Calculations on Hf on Ga's site with added H near the interface of amorphous HfO2 on amorphous InGa3Zn2O8 (2.8 Å into the amorphous InGa3Zn2O8 from interface 1) with HSE06 hybrid DFT (remark: one site in one model; shallow levels aren't counted; includes a wider rearrangement of the stack) yield a charge state stable throughout the band gap of amorphous InGa3Zn2O8 of 2 e.

With TASK, we obtain for H interstitial near the amorphous Al2O3/amorphous InGa3Zn2O8 interface (5.5 Å into the amorphous InGa3Zn2O8 from interface 2, bonded to 1 O at charge +1, bonded to 2 Ga at charge -1) (remark: one site in one model; shallow levels aren't counted) a charge state stable throughout the band gap of amorphous InGa3Zn2O8 of 1 e.